Calculated properties

Q: What does r²SCAN give for the (11-2) surface of GaO<sub>6</sub>Pr<sub>2</sub>Sc (space group P2<sub>1</sub>/c, No. 14)?
A: The surface energy is 1.3 J/m².

Task: estimate the r²SCAN result for Co<sub>2</sub>FeMn (space group P4/nmm, No. 129).
Answer: formation energy -0.2 eV per atom

Task: estimate the r²SCAN result for Ba16GdSc14AlO40 (space group Pm).
Answer: volume 16 Å³ per atom

Q: What does r²SCAN+rVV10 give for C<sub>4</sub>H (space group P-3m1, No. 164)?
A: The formation energy is 0.0 eV per atom.